Li4SO3H4 (space group Pm)
functional: LDA
mean electron mass: 0.52 electron masses

BiNbO4 (bismuth niobium oxide) (space group Cmc21)
functional: r2SCAN+D3(BJ)
mean electron mass: 1.03 electron masses